First-principles data

According to MACE-MPA-0 (machine-learned potential), Sn₃C₂Si in P3m1 (remark: without LO-TO splitting) has a top optical phonon of 865 cm-1.

According to DFT (LDA), MgFeO₃ in R3̄ (+2% uniaxial strain along [0001], other dimensions held) has a net moment of 0.40 μB/atom.